First-principles data

Task: estimate the rev-vdW-DF2 result for phosphorus replacing one cobalt atom in the outermost layer of the (110) surface of CoSi₂ terminated by cobalt and silicon (remark: this method missed its lab check on pure metals).
Answer: ΔE for host + PH₃(g) → host with P replacing one Co + 3/2 H₂(g) + Co(s, ferromagnetic) -0.13 eV and segregation energy E_seg with respect to the same type of site at a depth of 3.8 Å (negative if this site is favoured) -1.47 eV

Task: estimate the rev-vdW-DF2 result for As_Si in IrSi(011) (Si-terminated, top-plane site) (crystal axes b, a, c in order of increasing length) (remark: this method missed its lab check on pure metals).
Answer: reaction energy of As-for-Si substitution by AsH₃ gas, with 3/2 H₂(g) and solid Si as by-products -0.79 eV

Q: What does BEEF-vdW on rescaled rev-vdW-DF2 geometries give for the Si-terminated (112) slab of tetragonal MoSi₂ with Ti substituted at one Si site 2.5 Å below the surface (remark: the same calculation in rev-vdW-DF2 missed its lab check on pure metals)?
A: The Ti-for-Si substitution energy vs. solid titanium and silicon is 0.24 eV and the segregation energy E_seg with respect to the same type of site at a depth of 4.4 Å (negative if this site is favoured) is -0.39 eV.

Task: estimate the BEEF-vdW on rescaled rev-vdW-DF2 geometries result for Ga in place of one Si atom in the top plane of the Ru/Si-terminated CsCl-type RuSi(110) surface (remark: the same calculation in rev-vdW-DF2 missed its lab check on pure metals).
Answer: reaction energy of Ga-for-Si substitution by GaH₃ gas, with 3/2 H₂(g) and solid Si as by-products -1.48 eV and segregation energy E_seg with respect to the same type of site at a depth of 4.2 Å (negative if this site is favoured) -0.62 eV

Q: What does BEEF-vdW on rescaled rev-vdW-DF2 geometries give for the F_Co defect 3.0 Å beneath the Co/Si-terminated (100) surface of CoSi (fluorine relaxes away from the ideal site) (remark: the same calculation in rev-vdW-DF2 missed its lab check on pure metals; the clean slab may be magnetic)?
A: The substitution energy with F referenced to HF(g) − ½ H₂(g) and Co to ferromagnetic bulk Co is 3.45 eV.

Q: What does RPBE on r2SCAN geometries give for an Sn atom occupying an W site in amorphous W₄N (avg. over sites) (remark: not checked against measurements; a learned potential made the glass)?
A: The energy of substitution with Sn and W chemical potentials taken from the bulk elements is 1.18 eV.

Q: What does RPBE on rescaled rev-vdW-DF2 geometries give for Br_Si in NiSi₂(111) (Si-terminated, top-plane site) (bromine relaxes away from the ideal site) (remark: the same calculation in rev-vdW-DF2 missed its lab check on pure metals; metastable, as the impurity lies lower away from the site)?
A: The formation energy of substitutional Br on the Si site relative to HBr(g) − 1/2 H₂(g) and Si(s) is 0.29 eV and the segregation energy E_seg with respect to the same type of site at a depth of 4.6 Å (negative if this site is favoured) is -3.43 eV.

Q: What does rev-vdW-DF2 give for Cl in place of one N atom in the top plane of the TiN(100) surface (chlorine relaxes away from the ideal site) (remark: this method missed its lab check on pure metals; run without spin, though it may be magnetic)?
A: The substitution energy (Cl taken from gaseous HCl minus ½ H2, N returned to gaseous NH3 minus 3/2 H2) is -0.20 eV and the segregation energy E_seg with respect to the same type of site at a depth of 4.3 Å (negative if this site is favoured) is -4.67 eV.

Q: What does r2SCAN+rVV10 on rescaled rev-vdW-DF2 geometries give for Ir in place of one W atom 2.2 Å below the W(110) surface (remark: the same calculation in rev-vdW-DF2 missed its lab check on pure metals)?
A: The Ir-for-W substitution energy vs. solid iridium and tungsten is 0.81 eV and the segregation energy E_seg with respect to the same type of site at a depth of 4.4 Å (negative if this site is favoured) is 0.04 eV.

Q: What does BEEF-vdW on rescaled rev-vdW-DF2 geometries give for one iodine atom incorporated on the silicon sublattice of NiSi at 4.9 Å below the Ni/Si-terminated (111) face (crystal axes b, a, c in order of increasing length) (remark: the same calculation in rev-vdW-DF2 missed its lab check on pure metals)?
A: The formation energy of substitutional I on the Si site relative to HI(g) − 1/2 H₂(g) and Si(s) is 3.50 eV.

Task: estimate the BEEF-vdW on rescaled rev-vdW-DF2 geometries result for Ru in place of one Co atom in the top plane of the ferromagnetic Co(0001) surface (remark: the same calculation in rev-vdW-DF2 missed its lab check on pure metals).
Answer: Ru-for-Co substitutional energy E_subst (reference states: pure solid Ru, pure ferromagnetic solid Co) 0.56 eV and segregation energy E_seg with respect to the same type of site at a depth of 4.0 Å (negative if this site is favoured) -0.14 eV

Task: estimate the r2SCAN+rVV10 on rescaled rev-vdW-DF2 geometries result for a substitutional Cu atom in the topmost atomic layer of the stepped Ir(211) surface (remark: the same calculation in rev-vdW-DF2 missed its lab check on pure metals).
Answer: Cu-for-Ir substitution energy vs. solid copper and iridium -0.47 eV and segregation energy E_seg with respect to the same type of site at a depth of 4.6 Å (negative if this site is favoured) -0.99 eV

Q: What does r2SCAN+rVV10 on rescaled rev-vdW-DF2 geometries give for S_Cu in CuAl₂(001) (θ phase, Al-terminated, site depth 3.5 Å) (sulfur relaxes away from the ideal site) (remark: the same calculation in rev-vdW-DF2 missed its lab check on pure metals; a host atom moved far off its site)?
A: The incorporation energy of S in place of Cu (vs. gaseous H₂S less H₂ for S, crystalline Cu for the removed atom) is 1.72 eV.

Q: What does PBEsol on r2SCAN geometries give for an Al atom occupying an Nb site in amorphous NbN (avg. over sites) (remark: not checked against measurements; a learned potential made the glass)?
A: The energy of substitution with Al and Nb chemical potentials taken from the bulk elements is 1.06 eV.

Q: What does RPBE on rescaled rev-vdW-DF2 geometries give for I in place of one N atom 4.8 Å below the N-terminated ε-TaN(10-11) surface (remark: the same calculation in rev-vdW-DF2 missed its lab check on pure metals)?
A: The substitution energy (I taken from gaseous HI minus ½ H2, N returned to gaseous NH3 minus 3/2 H2) is 10.41 eV.

Q: What does RPBE on rescaled rev-vdW-DF2 geometries give for substitutional F at the Al site 2.7 Å below the Al-terminated γ-TiAl(110) surface (indices with respect to the four-atom unit cell, F leaves the site during geometry optimization) (remark: the same calculation in rev-vdW-DF2 missed its lab check on pure metals)?
A: The formation energy of substitutional F on the Al site relative to HF(g) − 1/2 H₂(g) and Al(s) is 1.94 eV and the segregation energy E_seg with respect to the same type of site at a depth of 5.5 Å (negative if this site is favoured) is -0.09 eV.

Q: What does BEEF-vdW on rescaled rev-vdW-DF2 geometries give for Si substituting for one Cu atom in the first layer of the Cu(110) surface (remark: the same calculation in rev-vdW-DF2 missed its lab check on pure metals)?
A: The Si-for-Cu substitution energy vs. solid silicon and copper is -0.32 eV and the segregation energy E_seg with respect to the same type of site at a depth of 3.7 Å (negative if this site is favoured) is -0.18 eV.

Q: What does RPBE on rescaled rev-vdW-DF2 geometries give for the TaSi₂(101̄2) slab with one P atom substituted at the Ta site 3.3 Å below its Si-terminated surface (phosphorus relaxes away from the ideal site) (remark: the same calculation in rev-vdW-DF2 missed its lab check on pure metals; metastable, as a structure with a displaced host atom lies lower)?
A: The reaction energy of P-for-Ta substitution by PH₃ gas, with 3/2 H₂(g) and solid Ta as by-products is 3.46 eV.

Q: What does r2SCAN+rVV10 on rescaled rev-vdW-DF2 geometries give for B substituting for one Ti atom 2.8 Å beneath the Si/Ti-terminated (131) surface of C54 TiSi₂ (B relaxes to an off-site position, axes chosen so that a < b < c) (remark: the same calculation in rev-vdW-DF2 missed its lab check on pure metals; a host atom moved far off its site; metastable, as the impurity lies lower away from the site)?
A: The reaction energy of B-for-Ti substitution by BH₃ gas, with 3/2 H₂(g) and solid Ti as by-products is 3.28 eV.

Task: estimate the RPBE on rescaled rev-vdW-DF2 geometries result for the Sn_Al defect 4.4 Å beneath the Al/Ir-terminated (110) surface of IrAl (remark: the same calculation in rev-vdW-DF2 missed its lab check on pure metals).
Answer: substitutional defect formation energy with chemical potentials from solid α-Sn and solid Al 2.90 eV

Q: What does RPBE on r2SCAN geometries give for an Si atom occupying an Ta site in amorphous Ta₇₅Si₂₅ (avg. over sites) (remark: not checked against measurements; a learned potential made the glass)?
A: The energy of substitution with Si and Ta chemical potentials taken from the bulk elements is -0.02 eV.

Q: What does RPBE on r2SCAN geometries give for an Ta atom occupying an W site in amorphous W₂N (avg. over sites) (remark: not checked against measurements; a learned potential made the glass)?
A: The energy of substitution with Ta and W chemical potentials taken from the bulk elements is -0.59 eV.

Q: What does BEEF-vdW on rescaled rev-vdW-DF2 geometries give for the Al-terminated Al₃Ti(110) slab with Ti substituted at one Al site 1.1 Å below the surface (remark: the same calculation in rev-vdW-DF2 missed its lab check on pure metals)?
A: The Ti-for-Al substitution energy vs. solid titanium and aluminum is 0.31 eV and the segregation energy E_seg with respect to the same type of site at a depth of 4.0 Å (negative if this site is favoured) is 0.01 eV.

Task: estimate the RPBE on rescaled rev-vdW-DF2 geometries result for the Si-terminated PtSi(011) slab with Ta substituted at one Si site 1.9 Å below the surface (crystal axes b, a, c in order of increasing length) (remark: the same calculation in rev-vdW-DF2 missed its lab check on pure metals).
Answer: Ta-for-Si substitution energy vs. solid tantalum and silicon 1.67 eV and segregation energy E_seg with respect to the same type of site at a depth of 5.1 Å (negative if this site is favoured) -0.12 eV

Task: estimate the BEEF-vdW on rescaled rev-vdW-DF2 geometries result for S in place of one Al atom in the top plane of the Al/Co-terminated CoAl(110) surface (remark: the same calculation in rev-vdW-DF2 missed its lab check on pure metals).
Answer: incorporation energy of S in place of Al (vs. gaseous H₂S less H₂ for S, crystalline Al for the removed atom) 0.41 eV and segregation energy E_seg with respect to the same type of site at a depth of 4.1 Å (negative if this site is favoured) -2.22 eV

Q: What does r2SCAN+rVV10 on rescaled rev-vdW-DF2 geometries give for Ga substituting for one Ta atom in the first layer of the Ta(110) surface (remark: the same calculation in rev-vdW-DF2 missed its lab check on pure metals)?
A: The reaction energy of Ga-for-Ta substitution by GaH₃ gas, with 3/2 H₂(g) and solid Ta as by-products is -2.66 eV and the segregation energy E_seg with respect to the same type of site at a depth of 4.6 Å (negative if this site is favoured) is -0.72 eV.

Task: estimate the BEEF-vdW on rescaled rev-vdW-DF2 geometries result for Br replacing one Rh atom at a depth of 0.5 Å in Si-terminated RhSi(011) (MnP structure) (c > a > b cell setting, Br does not stay on the site when relaxed) (remark: the same calculation in rev-vdW-DF2 missed its lab check on pure metals; metastable, as the impurity lies lower away from the site).
Answer: formation energy of substitutional Br on the Rh site relative to HBr(g) − 1/2 H₂(g) and Rh(s) 1.10 eV

Task: estimate the r2SCAN+rVV10 on rescaled rev-vdW-DF2 geometries result for C in place of one Rh atom 4.5 Å below the stepped Rh(211) surface (C relaxes off the site) (remark: the same calculation in rev-vdW-DF2 missed its lab check on pure metals; the slab may have a lower magnetic state).
Answer: substitution energy of C for Rh (C referenced to gas-phase CH₄ minus 2 H₂, Rh to solid Rh) 3.68 eV

Q: What does RPBE on r2SCAN geometries give for an Bi atom occupying an Ta site in amorphous Ta₃₆Si₁₄N₅₀ (avg. over sites) (remark: not checked against measurements; a learned potential made the glass; the glass settled further at some sites; only 1 site gave a value)?
A: The energy of substitution with Bi and Ta chemical potentials taken from the bulk elements is 4.28 eV.

Task: estimate the RPBE on rescaled rev-vdW-DF2 geometries result for Cl in place of one Si atom 0.5 Å below the Si-terminated tetragonal WSi2(112) surface (Cl relaxes off the site) (remark: the same calculation in rev-vdW-DF2 missed its lab check on pure metals; a whole plane shifted sideways, so it may depend on the slab's size; metastable, as the impurity lies lower away from the site).
Answer: formation energy of substitutional Cl on the Si site relative to HCl(g) − 1/2 H₂(g) and Si(s) 0.06 eV and segregation energy E_seg with respect to the same type of site at a depth of 4.4 Å (negative if this site is favoured) -4.49 eV

Task: estimate the r2SCAN+rVV10 on rescaled rev-vdW-DF2 geometries result for S in place of one Al atom 2.2 Å below the Al/Rh-terminated RhAl(110) surface (remark: the same calculation in rev-vdW-DF2 missed its lab check on pure metals).
Answer: incorporation energy of S in place of Al (vs. gaseous H₂S less H₂ for S, crystalline Al for the removed atom) 3.39 eV and segregation energy E_seg with respect to the same type of site at a depth of 4.3 Å (negative if this site is favoured) -0.95 eV

Q: What does RPBE on rescaled rev-vdW-DF2 geometries give for Ti substituting for one Ru atom in the first layer of the Ru(0001) surface (remark: the same calculation in rev-vdW-DF2 missed its lab check on pure metals)?
A: The Ti-for-Ru substitution energy vs. solid titanium and ruthenium is -1.33 eV and the segregation energy E_seg with respect to the same type of site at a depth of 4.2 Å (negative if this site is favoured) is -0.40 eV.